DFT results

1. Cs2GeCl6 (Fm-3m), (111) surface, 17.1 Å film: LAK (remark: doubtful: it includes the strain energy of another functional's geometry) surface energy 0.10 J/m²
2. 2H-ZnS, (101̄0)-oriented surface, t_film = 13.3 Å: Stillinger-Weber (force field) surface energy 1.03 J/m²
3. CSi3 (P3m1), (11-20) surface, 5.1 Å film: r²SCAN surface energy 1.06 J/m²
4. L12 Ag₃Au, (111)-oriented surface, t_film = 9.4 Å: GGA-PBEsol surface energy 1.02 J/m²
5. SnAg₃ (Pmmn), (100)-oriented surface, t_film = 4.8 Å: PW91 surface energy 0.74 J/m²
6. GaIn₃Te₄ (I4̄2m), (100)-oriented surface, t_film = 12.4 Å: SevenNet-l3i5 (machine-learned potential) surface energy 0.07 J/m²
7. LuF3 (P-3m1), (10-10) surface, 13.4 Å film: GGA-PBE (remark: doubtful: it includes the strain energy of another functional's geometry) surface energy 0.20 J/m²
8. Zn₂CdMgO₄ (Amm2), (010)-oriented surface, t_film = 4.0 Å: GGA-PBE surface energy 2.38 J/m²
9. rock-salt AgCl (Fm3̄m), (001)-oriented surface, t_film = 8.2 Å: GGA-PBE (remark: doubtful: it includes the strain energy of another functional's geometry) surface energy 0.11 J/m²
10. Ru₂LaP₂ (I4/mmm), (101)-oriented surface, t_film = 11.3 Å: GGA-PBEsol surface energy 1.76 J/m²
11. LiSc (P4/mmm), (110) surface, 12.5 Å film: WC surface energy 0.92 J/m²
12. Fe2CoNi (Cm), (010) surface, 3.8 Å film: GGA-PBE surface energy 2.32 J/m²
13. Au, (111)-oriented surface, t_film = 4.7 Å: PBE+D3 (remark: doubtful: it includes the strain energy of another functional's geometry) surface energy 1.41 J/m² [experimental value: Au (fcc, Fm-3m): mean surface energy 1.4 J/m² (solid surface tension)]
14. zinc-blende AlP (F4̄3m), (110)-oriented surface, t_film = 5.8 Å: PET-OMAD-S (machine-learned potential) surface energy 1.07 J/m²
15. B2 RuHf (Pm3̄m), (110)-oriented surface, t_film = 13.6 Å: PET-OMAD-S (machine-learned potential) surface energy 2.33 J/m²
16. BaSb₂O₆ (P3̄1m), (112̄0)-oriented surface, t_film = 10.8 Å: GGA-PBEsol (remark: doubtful: it includes the strain energy of another functional's geometry) surface energy 1.09 J/m²
17. Heusler InCo₂Fe, (110)-oriented surface, t_film = 8.3 Å: GGA-PBEsol surface energy 1.85 J/m²
18. VTiC₂ (P4/mmm), (110)-oriented surface, t_film = 12.6 Å: r²SCAN surface energy 1.42 J/m²
19. CsCl-type ZnTi, (110)-oriented surface, t_film = 4.4 Å: rSCAN (remark: doubtful: it includes the strain energy of another functional's geometry) surface energy 1.93 J/m²
20. Zn₃SnMg₂S₃Se₃ (P31m), (101̄0)-oriented surface, t_film = 12.1 Å: GGA-PBE surface energy 0.21 J/m²
21. chalcopyrite CdSnP2 (I-42d), (110) surface, 4.2 Å film: MACE-MPA-0 (machine-learned potential) surface energy 0.49 J/m²
22. ilmenite-type NaNbO3 (R-3), (10-11) surface, 17.9 Å film: MACE-MPA-0 (machine-learned potential) surface energy 0.61 J/m²
23. AlZnV₂ (P4/mmm), (110)-oriented surface, t_film = 5.5 Å: GGA-PBEsol surface energy 2.14 J/m²
24. MoNi3 (Pmmn), (100) surface, 8.4 Å film: EAM (force field) surface energy 1.69 J/m²
25. Al₂Mg (P3̄m1), (0001)-oriented surface, t_film = 14.3 Å: SevenNet-l3i5 (machine-learned potential) surface energy 0.82 J/m²
26. marcasite FeTe2 (Pnnm), (010) surface, 18.5 Å film: GGA-PBE (remark: doubtful: it includes the strain energy of another functional's geometry) surface energy 0.88 J/m²
27. rock-salt NiH, (001)-oriented surface, t_film = 11.2 Å: MACE-MPA-0 (machine-learned potential) surface energy 2.56 J/m²
28. Ga₅InN₆ (P31m), (101̄0)-oriented surface, t_film = 9.7 Å: GGA-PBEsol surface energy 1.77 J/m²
29. C40 CrSi2 (P6222), (0001) surface, 10.5 Å film: r²SCAN (remark: doubtful) surface energy 2.00 J/m²
30. BaNiS2 (P4/nmm), (100) surface, 8.7 Å film: PET-OMat-S (machine-learned potential) surface energy 0.57 J/m²
31. β-MoGe₂ (I4/mmm), (001)-oriented surface, t_film = 8.2 Å: GGA-PBEsol surface energy 1.70 J/m²
32. body-centered cubic Ta, (001)-oriented surface, t_film = 9.8 Å: PET-MAD-S 1.6 (machine-learned potential) surface energy 2.80 J/m² [experimental value: Ta (Im-3m): mean surface energy 2.5 J/m² (at the melting point)]